Calculated properties

* SiGe3–a-Ti0.8Zr0.2O2 interface: dielectric-dependent PBE0 (remark: a learned potential made the glass; this method failed its lab check) calculated gate dielectric bandgap 4.780 eV
* Ru2Si(010) (Pnma) on top of GdAlO3(001) (Pnma): r2SCAN+rVV10 d_min (film–substrate) 1.78 Å, interface dipole Δ 1.05 eV